Simulation summary

Task: estimate the r2SCAN on r2SCAN+rVV10 geometries result for a free-standing (001) film of 8 cation layers cut from polar orthorhombic (Pca21) ZrO2 (polar axis c, 1×2 cell, with 1 × (O²⁻ added on the positive face and O²⁻ taken off on the negative face) per 53 Å² cell) (remark: not checked against measurements; rough, as the bare film leaves this phase).
Answer: energy change relative to the bare film per pair of surface charges added (negative = favorable) 3.156 eV

Task: estimate the HISS + transition-state theory with r2SCAN prefactors result for a molecule of N2 occupying an interstice in an amorphous oxide of Ga and Zn in the atomic ratio 1:5 (mean over sites beside voids) (remark: a learned potential made the glass; not checked against measurements; a lower hop is often missed; one hop doesn't show how mobile it is).
Answer: log10(Γ/s⁻¹) for N2 site-to-site hopping via the lowest barrier, q = 0, T = 100 °C -9.0, log10(Γ/s⁻¹) for N2 site-to-site hopping via the lowest barrier, q = 0, T = 250 °C -2.7 and log10(Γ/s⁻¹) for N2 site-to-site hopping via the lowest barrier, q = 0, T = 400 °C 0.8

Task: estimate the r2SCAN+rVV10//rev-vdW-DF2 result for the reaction CH3CH(CH3)OH* → CH3CH(CH3)O* + H* on Mo(110) precovered with 2.3 acac per nm² (1.75 nm² cell, acac: acetylacetonate) (remark: the same calculation in rev-vdW-DF2 missed its lab check on clean surfaces' barriers; the layer has a lower arrangement that the search missed).
Answer: forward barrier Ea,fwd, referenced to the adsorbed reactant 0.27 eV

Task: estimate the PBEsol on HSE06 geometries result for the O vacancy paired with the H interstitial in θ-Al2O3 (charge 0, spin 1/2, on the O site with 3 Al at a mean 1.79 Å, about Cs symmetry, nucleus: Al with 1 H at 1.72 Å and 5 O at 1.85 to 2.01 Å, 3.37 Å from the atom with the most spin) (remark: this charge is never the stable one).
Answer: ∫(ρ↑ − ρ↓) dV over the atom's Voronoi cell 0.058 electrons

Q: What does ωB97M-V//ωB97X-D3(BJ) give for the pre-reaction complex of the gas-phase ligand exchange TiH3F + AlH3 → TiH4 + AlH2F (singlet) (remark: not checked against measurements)?
A: The enthalpy relative to the separated reactants at 298 K is -143.5 kJ/mol.

Task: estimate the r2SCAN result for an O atom (bonded to 2 In and 2 Ga; 2.96 Å from the defect) at interstitial H (charge -1; as a hydroxyl; nearest metals Ga at 2.4 Å, Ga at 2.5 Å, In at 3.1 Å, Ga at 3.3 Å and Ga at 3.3 Å) in amorphous In-Ga-Zn-O (In:Ga:Zn = 1:2:1) (remark: such values missed their lab check; a learned potential made the glass; metals trap two of the electrons, and in HSE06 such forms are almost never as stable as charge +1; includes a lasting rearrangement of the glass; the sign means little, as η is near 1).
Answer: nuclear quadrupole coupling constant C_Q of ¹⁷O -3.54 MHz and quadrupole asymmetry parameter η 0.90

Q: What does r2SCAN + T-matrix give for a substitutional Mn atom in α-Ge (neutral, 3 unpaired electrons) (remark: not checked against measurements; leaves out scattering by the defect's spin or reorientation)?
A: The lowest resonance frequency of phonon scattering from scattering phase shifts, sharp and broad resonances alike is 1.7 THz.

Q: What does r2SCAN on r2SCAN+rVV10 geometries give for an O atom (in NO; bonded to N) of reacted NO (inserted into a surface Si-Si bond) on (2×1)-reconstructed Si(100) surface with each dimer atom capped by one H (coverage 0.85 per nm²) (remark: other products may be lower)?
A: The Bader effective charge of oxygen in the ground state is -0.51 e and the local spin moment ms(O) in the ground state is 0.42 μ_B.

Task: estimate the HSE06 on r2SCAN geometries result for an O atom (bonded to 2 In, 1 Ga and 1 Zn; 3.29 Å from the defect) at an O vacancy holding one H (charge -1; as H on metal; the missing O was bonded to 3 In and 1 Ga; nearest metals Ga at 2.0 Å, In at 2.3 Å, In at 2.3 Å, In at 2.4 Å and Ga at 2.8 Å) in amorphous In-Ga-Zn-O (In:Ga:Zn = 2:3:1) (remark: such values missed their lab check; a learned potential made the glass; it may ionize in a larger cell; metals trap two of the electrons, and in HSE06 such forms are almost never as stable as charge +1; includes a lasting rearrangement of the glass).
Answer: nuclear quadrupole coupling constant C_Q of ¹⁷O -4.36 MHz

Task: estimate the r2SCAN result for O_i defect in amorphous In-Ga-Zn oxide, cation ratio In:Ga:Zn = 2:1:2 (at a site where it rests at charge 0 as a peroxide ion, with O bonded to Zn at 1.99 Å, Zn at 2.05 Å, and O bonded to Ga at 2.10 Å, In at 2.24 Å, Zn at 2.25 Å) (remark: a learned potential made the glass; not checked against measurements, and a related check on crystals missed; one site in one model).
Answer: (0/2−) thermodynamic transition level above the valence band edge 0.46 eV

Q: What does harmonic transition-state theory on r2SCAN+rVV10//rev-vdW-DF2 give for the reaction HI* → H* + I* on Si-terminated TaSi2(10-12) precovered with 6.5 I per nm² (1.53 nm² cell) (remark: the same calculation in rev-vdW-DF2 missed its lab check on clean surfaces' barriers; the barrier may be too high, as the path starts above the reactants' lowest state; the layer rearranges into a higher form than its reference, and a lower one may exist; the search may have missed a lower arrangement of the layer)?
A: The log10 of the reactive uptake coefficient at 300 °C, excluding site blocking by the layer is -10.4.

Q: What does TASK give for O_i near the a-HfO2/a-In2O3 interface (6.8 Å into the amorphous In2O3 from interface 1, bonded to 1 In + 2 O at charge +2, bonded to 4 In at charge -2) (remark: one site in one model; includes a wider rearrangement of the stack; the defect moves or rebonds away from this site; not converged with the cell's size; its depth differs with its charge; the same calculation in HSE06 missed its lab check)?
A: The U_eff = E(q+1) + E(q−1) − 2E(q) at q = 0 is 1.39 eV and the U_eff = E(q+1) + E(q−1) − 2E(q) at q = -1 is -0.98 eV.